AgIn2Zn in Pm, #6 was studied in DFT-PBEsol, where its volume equals 20.3 Å³ per atom.